Calculated properties

With HSE06, we obtain for a (100)-oriented NbZnGa surface (#129) (thickness t = 7.3 Å) a vacuum work function of 4.40 eV. Calculations on a nanosheet of Sc$_{2}$S$_{2}$BrI (#25) (2-layer-thick film) with HSE06+D3 yield a calculated energy band gap of 2.79 eV. With PBEsol, we obtain for SrCaIrPtSn$_{4}$ (#38) a density of electronic states g(E) within roughly 0.4 eV on either side of the Fermi level of 0.378 states/eV per atom, a shear modulus (VRH average) of 34.90 GPa, an E$_{Hill}$ of 90.06 GPa, a Γ-point frequency of the computational cell's topmost phonon branch of 181.4 cm⁻¹, an enthalpy of mixing ΔH$_{mix}$ from the Amm2 end members Sr$_{2}$IrPtSn$_{4}$ and Ca$_{2}$IrPtSn$_{4}$ of 1.599 meV/atom and a Poisson's ratio ν$_{H}$ in the Hill approximation of 0.290. With PBEsol, we obtain for Si$_{11}$Ge (#5) a polycrystalline transverse sound velocity of 4.496 km/s and a θ$_{D}$ from the mean sound velocity of 562.4 K. With HSEsol+SOC, we obtain for anti-K2NiF4-type K$_{4}$OBr$_{2}$ a calculated energy band gap of 2.16 eV. Calculations on a (100)-oriented YbRu$_{2}$Ge$_{2}$ surface (#139) (thickness t = 10.5 Å) with r²SCAN yield a calculated energy band gap of 0.00 eV. Calculations on a (100)-oriented NiSi$_{2}$P$_{3}$ surface (#44) (thickness t = 5.2 Å) with r²SCAN yield a density of electronic states g(E) within roughly 0.2 eV on either side of the Fermi level of 0.372 states/eV per atom. Calculations on a (11$\bar{2}$0)-oriented Rb$_{4}$SSe surface (#166) (thickness t = 5.5 Å) with TASK yield a VBM depth below vacuum of 2.83 eV. Calculations on a (100)-oriented Pb$_{4}$SnSe$_{5}$ surface (#12) (thickness t = 12.4 Å) with PET-MAD-S 1.6 (machine-learned potential) yield a surface energy γ of 0.36 J/m2. With r²SCAN, we obtain for Co$_{5}$NiGa$_{6}$ (#65) (remark: doubtful: it includes the strain energy of another functional's geometry) a heat of formation of -0.24 eV per atom. Calculations on a neutral vacancy on the F sublattice (site 1 of 6) in a sheet of ZnBi$_{2}$F$_{12}$ (30-atom host supercell) with r²SCAN (remark: doubtful) yield a total spin moment per cell of 1 Bohr magnetons. Calculations on a substitutional Nb impurity at the Cu site in stannite-type Cu$_{2}$ZnGeTe$_{4}$ (1 out of 8) with r²SCAN yield a substitution energy of 1.39 eV. With r²SCAN, we obtain for AgIn$_{2}$AsTe$_{2}$ (#119) (remark: doubtful: the gap is so narrow that the bands may be crossed or inverted) a calculated energy band gap of 0.08 eV. With HSE06, we obtain for a (010)-oriented CuPtSb surface (#64) (thickness t = 12.0 Å) (remark: doubtful: it includes the strain energy of another functional's geometry) a surface energy γ of 0.98 J/m2. With HSEsol, we obtain for In$_{4}$GaAsSb$_{4}$ (#160) a calculated energy band gap of 0.00 eV. Calculations on Mg$_{2}$YAg (#44) with HSE06 yield a calculated energy band gap of 0.00 eV.